Simulation summary

Calculations on a pair of substitutional Al and Cl atoms on the Cu sublattice of copper (Fm3̄m, #225) (supercell, N_sites = 108) with r2SCAN (remark: this method missed its lab check on indium's pairs in Cu and Ag) yield a maximum binding energy among the configurations examined (attraction positive) of 0.009 eV.